Simulation summary

| crystal | system | method | remark | quadrupole interaction constant C_Q of the ⁷¹Ga nucleus [MHz] |
|---|---|---|---|---|
| InGaZnO4 in a low-density amorphous state at 5.53 g/cm³ | Ga atom (bonded to 3 O and 1 H; to 4 O without the defect; 1.72 Å from the defect) at an O vacancy holding one H (charge +1; as H on metal; the missing O was bonded to 1 In and 2 Ga; nearest metals Ga at 1.8 Å, Ga at 1.8 Å, In at 2.2 Å, Zn at 3.4 Å and In at 3.4 Å) | LAK on r2SCAN geometries | such values missed their lab check; a learned potential made the glass | 24.8 |